Simulation summary

At the HSE level, S at the Hf position (S$_\text{Hf}$) in amorphous O$_{66.67}$Hf$_{33.33}$ (site-to-site average) (remark: this method missed its lab check; a learned potential made the glass; often inside a band) shows a vertical transition level (+1 → +2) relative to the valence band maximum of -0.08 eV and an E$_{CBM}$ − ε$_{vert}$(+1→+2) of 5.70 eV.
At the HSE level, an Ag interstitial defect (Ag$_\text{i}$) in amorphous O$_{60}$Al$_{40}$ (site-to-site average) (remark: this method missed its lab check; a learned potential made the glass) shows a vertical transition level (+2 → +1) relative to the valence band maximum of 2.03 eV, an E$_{CBM}$ − ε$_{vert}$(+2→+1) of 3.41 eV, a vertical transition level (0 → +1) relative to the valence band maximum of 2.67 eV, an E$_{CBM}$ − ε$_{vert}$(0→+1) of 2.80 eV, a vertical transition level (-1 → 0) relative to the valence band maximum of 2.76 eV and an E$_{CBM}$ − ε$_{vert}$(-1→0) of 2.70 eV.